Calculated properties

Calculations on C replacing O next to Ge replacing Al in alpha-Al2O3 (energetically preferred configuration in each charge state) with HSE (remark: not checked against measurements) yield a lowest principal value of the elastic dipole (positive if it expands the crystal) (charge -1, Fermi level at the valence band top) of 7.3 eV, a middle principal value of the elastic dipole (positive if it expands the crystal) (charge -1, Fermi level at the valence band top) of 16.9 eV and a highest principal value of the elastic dipole (positive if it expands the crystal) (charge -1, Fermi level at the valence band top) of 20.2 eV.
With HSE, we obtain for Si on Hf's site next to interstitial Li in monoclinic HfO2 (space group P21/c) (in its lowest form at each charge) (remark: not checked against measurements) a lowest principal value of the elastic dipole (positive if it expands the crystal) (charge +1, Fermi level at the valence band top) of -19.4 eV, a middle principal value of the elastic dipole (positive if it expands the crystal) (charge +1, Fermi level at the valence band top) of -4.5 eV and a highest principal value of the elastic dipole (positive if it expands the crystal) (charge +1, Fermi level at the valence band top) of 4.7 eV.
With HSE, we obtain for Nb replacing Zr next to an O-site vacancy in monoclinic ZrO2 (space group No. 14) (energetically preferred configuration in each charge state) (remark: the supercell may bias an open shell's anisotropy; not checked against measurements) a lowest principal value of the elastic dipole (positive if it expands the crystal) (charge 0) of -6.1 eV, a middle principal value of the elastic dipole (positive if it expands the crystal) (charge 0) of -3.7 eV and a highest principal value of the elastic dipole (positive if it expands the crystal) (charge 0) of -2.9 eV.
With DD-r2SCAN, we obtain for As replacing N next to Li replacing Ga in wurtzite GaN (energetically preferred configuration in each charge state) (remark: not checked against measurements) a lowest principal value of the elastic dipole (positive if it expands the crystal) (charge -1, Fermi level at the valence band top) of 12.3 eV, a middle principal value of the elastic dipole (positive if it expands the crystal) (charge -1, Fermi level at the valence band top) of 20.8 eV and a highest principal value of the elastic dipole (positive if it expands the crystal) (charge -1, Fermi level at the valence band top) of 20.8 eV.
With r²SCAN, we obtain for substitutional Pt next to substitutional Te in c-Si (energetically preferred configuration in each charge state) a lowest principal value of the elastic dipole (positive if it expands the crystal) (charge +2, Fermi level at the valence band top) of 1.7 eV, a middle principal value of the elastic dipole (positive if it expands the crystal) (charge +2, Fermi level at the valence band top) of 1.7 eV and a highest principal value of the elastic dipole (positive if it expands the crystal) (charge +2, Fermi level at the valence band top) of 18.2 eV.
Calculations on Cu replacing Ga next to N replacing As in zinc-blende GaAs (energetically preferred configuration in each charge state) with r²SCAN yield a lowest principal value of the elastic dipole (positive if it expands the crystal) (charge -1, Fermi level at the valence band top) of -19.7 eV, a middle principal value of the elastic dipole (positive if it expands the crystal) (charge -1, Fermi level at the valence band top) of -14.5 eV and a highest principal value of the elastic dipole (positive if it expands the crystal) (charge -1, Fermi level at the valence band top) of -12.0 eV.
Calculations on P replacing Si next to interstitial N in 4H-SiC (space group No. 186) (energetically preferred configuration in each charge state) with DD-r2SCAN (remark: the pair may not be bound; not checked against measurements) yield a lowest principal value of the elastic dipole (positive if it expands the crystal) (charge +2, Fermi level at the valence band top) of 1.8 eV, a middle principal value of the elastic dipole (positive if it expands the crystal) (charge +2, Fermi level at the valence band top) of 7.5 eV and a highest principal value of the elastic dipole (positive if it expands the crystal) (charge +2, Fermi level at the valence band top) of 26.6 eV.
With HSE, we obtain for As replacing Si next to S replacing O in alpha-quartz SiO2 (space group No. 154) (energetically preferred configuration in each charge state) (remark: not checked against measurements) a lowest principal value of the elastic dipole (positive if it expands the crystal) (charge +1, Fermi level at the valence band top) of -1.5 eV, a middle principal value of the elastic dipole (positive if it expands the crystal) (charge +1, Fermi level at the valence band top) of 1.4 eV and a highest principal value of the elastic dipole (positive if it expands the crystal) (charge +1, Fermi level at the valence band top) of 7.8 eV.